Calculated properties

| crystal | space group | case | theory | result |
|---|---|---|---|---|
| Si$_2$Te$_3$ | C2/c, monoclinic | - | AMSET without the carriers' screening of phonons (r²SCAN's bands fitted to HSE06's, with spin-orbit coupling) | ratio of POP to total scattering rate for electrons in the pristine crystal at T = 600 K 75 %; AMSET peak σS² along the most favourable axis divided by σS² along the least favourable axis at equal n-type doping and 600 K 4.4; maximum n-type power factor along the best axis at 600 K (AMSET) 42.8 μW/(cm K²); AMSET n-type conductivity at 600 K for n = 10¹⁹ cm⁻³ 21 S/cm; μ$_n$ from AMSET at 600 K and 10¹⁹ electrons/cm³ 13 cm² V⁻¹ s⁻¹ |
| Cs2NiTe2 | Pbam | temperature: 600, bands: hse06, carriers: electrons, doping: 21 | AMSET (r²SCAN's bands fitted to HSE06's, with spin-orbit coupling) | ratio of POP to total scattering rate for electrons in the pristine crystal at T = 600 K 94 % |
| Tl$_4$Si$_2$Te$_5$Se | P$\bar{1}$, triclinic | - | AMSET without the carriers' screening of phonons (r²SCAN's bands fitted to HSE06's, with spin-orbit coupling) | ratio of POP to total scattering rate for electrons in the pristine crystal at T = 600 K 95 %; AMSET peak σS² along the most favourable axis divided by σS² along the least favourable axis at equal n-type doping and 600 K 2.9; maximum n-type power factor along the best axis at 600 K (AMSET) 12.3 μW/(cm K²); AMSET n-type conductivity at 600 K for n = 10¹⁹ cm⁻³ 18 S/cm; μ$_n$ from AMSET at 600 K and 10¹⁹ electrons/cm³ 11 cm² V⁻¹ s⁻¹ |
| PdS2 | C2/c | temperature: 600, bands: hse06, carriers: electrons, doping: 19 | AMSET without the carriers' screening of phonons (r²SCAN's bands fitted to HSE06's, with spin-orbit coupling) | ratio of POP to total scattering rate for electrons in the pristine crystal at T = 600 K 83 %; polar optical phonon scattering rate of electrons in the pure crystal at 600 K 9.7 per ps; n-type Seebeck coefficient S (10¹⁹ cm⁻³, 600 K, AMSET) -351 μV/K |